Relaxed structures from a DFT study of the recoil ejection of HCl from the surface of a rearranged form of bare monoclinic HfO2(001), then modified (added HCl: 8.5 per nm²)

They can include metastable forms, forms that only their symmetry keeps from distorting, and reference structures, such as a clean host or a free molecule. Many lattices were held, and may come from another functional. Learned potentials proposed many of the starting structures, and made any amorphous part.

A slab (9 Cl, 9 H, 32 Hf and 64 O atoms), relaxed in r2SCAN with the first 24 atoms held:
114
Lattice="10.179 0 0 0 10.3684 0 0 0 27.8" pbc="T T F"
O 4.043 3.686 2
O 9.132 3.686 2
O 4.043 8.87 2
O 9.132 8.87 2
O 1.29 1.035 2.263
O 6.38 1.035 2.263
O 1.29 6.219 2.263
O 6.38 6.219 2.263
Hf 2.806 4.949 2.895
Hf 7.896 4.949 2.895
Hf 2.806 10.133 2.895
Hf 7.896 10.133 2.895
Hf 0.106 2.399 3.099
Hf 5.196 2.399 3.099
Hf 0.106 7.583 3.099
Hf 5.196 7.583 3.099
O 1.55 3.67 3.667
O 6.64 3.67 3.667
O 1.55 8.854 3.667
O 6.64 8.854 3.667
O 3.633 1.3 3.998
O 8.723 1.3 3.998
O 3.633 6.484 3.998
O 8.723 6.484 3.998
O 3.917 3.974 4.581
O 9.006 3.974 4.579
O 3.916 9.158 4.582
O 9.006 9.158 4.581
O 0.866 1.608 4.988
O 5.954 1.609 4.989
O 0.866 6.792 4.987
O 5.954 6.793 4.989
Hf 2.461 2.82 5.456
Hf 7.55 2.821 5.456
Hf 2.46 8.004 5.457
Hf 7.55 8.005 5.457
Hf 4.741 0.235 5.809
Hf 9.831 0.235 5.809
Hf 4.741 5.42 5.809
Hf 9.83 5.42 5.807
O 1.231 4.19 6.27
O 6.323 4.192 6.27
O 1.231 9.373 6.274
O 6.323 9.375 6.271
O 3.179 1.308 6.725
O 8.268 1.308 6.724
O 3.177 6.493 6.728
O 8.268 6.493 6.725
O 3.578 3.849 7.158
O 8.67 3.85 7.156
O 3.579 9.034 7.161
O 8.67 9.034 7.159
O 0.434 0.984 7.646
O 5.523 0.981 7.647
O 0.436 6.172 7.641
O 5.522 6.168 7.648
Hf 2.051 4.96 8.076
Hf 7.144 4.96 8.077
Hf 2.052 10.144 8.08
Hf 7.143 10.143 8.079
Hf 4.302 2.368 8.449
Hf 9.389 2.369 8.45
Hf 4.302 7.554 8.454
Hf 9.394 7.554 8.451
O 0.82 3.577 8.9
O 5.91 3.576 8.896
O 0.821 8.765 8.908
O 5.912 8.759 8.9
O 2.738 1.312 9.348
O 7.827 1.312 9.345
O 7.832 6.495 9.348
O 2.741 6.49 9.356
O 3.175 3.941 9.783
O 8.267 3.937 9.781
O 3.177 9.124 9.792
O 8.267 9.124 9.789
O 5.073 1.572 10.265
O 10.167 1.563 10.262
O 0.002 6.742 10.253
O 5.078 6.751 10.266
Hf 1.657 2.721 10.648
Hf 6.748 2.724 10.646
Hf 1.66 7.911 10.657
Hf 6.748 7.91 10.65
Hf 3.904 0.207 11.143
Hf 8.998 0.202 11.143
Hf 3.898 5.383 11.122
Hf 9.005 5.387 11.129
O 0.329 4.021 11.51
O 5.42 4.04 11.497
O 0.313 9.192 11.519
O 5.409 9.208 11.505
O 2.195 1.067 11.774
O 7.286 1.061 11.763
O 2.213 6.261 11.79
O 7.296 6.251 11.764
H 5.634 4.145 12.444
H 0.533 4.135 12.459
H 0.503 9.28 12.472
H 5.62 9.315 12.453
H 1.751 0.961 12.644
H 6.848 0.962 12.637
H 1.803 6.17 12.677
H 6.933 6.171 12.668
Cl 2.81 3.628 12.784
Cl 7.884 3.616 12.782
Cl 2.794 8.817 12.798
Cl 7.871 8.808 12.796
Cl 9.886 6.178 13.344
Cl 4.826 0.995 13.365
Cl 9.907 0.985 13.367
Cl 4.847 6.19 13.372
H 3.368 6.251 15.101
Cl 2.367 6.277 15.916
